Calculated properties

interfacial Ru in the Rh(111)/Ti-TiN(111) coincidence interface (Ti-terminated TiN), solute at its lowest-energy site, one per 1.00 nm², with TiN strained -0.4% and -0.4% to fit a 16:13 surface-cell match at 13.9° rotation
functional: r²SCAN
remark: an idealized interface, with no sites tried inside the TiN
solute-to-nearest-Rh distance for the Ru solute: 2.63 Å
net Bader charge of the Ru solute: 0.22 e
on-site moment of the Ru solute by Hirshfeld population analysis: 0.00 Bohr magnetons
V_Vor(Ru solute): 13.5 Å^3